DFT results

1. Al1 As3 Ga2 (Imm2), with +0.75% equibiaxial strain applied parallel to (001): PBEsol (remark: doubtful) lattice constant c 5.615 Å
2. rutile cobalt fluoride: PBEsol (remark: doubtful) lattice constant c 3.167 Å; vs experiment: a = 4.695, c = 3.179 Å (rutile)
3. ordered CdSe₀.₅Te₀.₅ (P4̄m2), antimony dopant on a tellurium site, 25% Sb-doped: LDA (remark: doubtful) lattice constant c 6.435 Å
4. yttrium monobromide (YBr) (P3̄m1), lanthanum dopant on an yttrium site, 5.56% La-doped: r2SCAN+D3(BJ) lattice constant c 10.01 Å
5. trigonal selenium, substitutional phosphorus, 3.7% P-doped: r2SCAN+D3(BJ) lattice constant c 5.020 Å, mean distance from the doped site to its 2 nearest neighbours 2.327 Å, change in volume per atom -2.258 %
6. Al2 F9 Ga1 (Cmmm): r2SCAN (remark: doubtful) lattice constant c 3.661 Å
7. carbon (C) (R3̄m), substitutional boron (site 2 of 2), on 1 of 64 sublattice sites: r2SCAN+rVV10 (remark: doubtful) lattice constant c 20.61 Å
8. Cl2 I1 Li3 (I4/mmm): r2SCAN (remark: doubtful) lattice constant c 16.05 Å, mean distance to the nearest neighbour 2.508 Å, shortest distance between two atoms 2.380 Å